First-principles data

Task: estimate the r2SCAN+rVV10 result for substitutionally Nb-doped HfS2 (P-3m1, 2.08% of Hf sites, 3.1×10²⁰ cm⁻³) (bulk layered crystal, periodic array of neutral dopants, at the undoped r2SCAN+rVV10 lattice, a competing form, site symmetry -3m) (remark: not checked against measurements).
Answer: energy relative to the preferred form with site symmetry 2/m 0.040 eV, ⟨d_NN⟩ around Nb 2.510 angstrom, magnitude of the Nb off-centring from the lattice site 0.00 angstrom and total magnetic moment per dopant 1 Bohr magnetons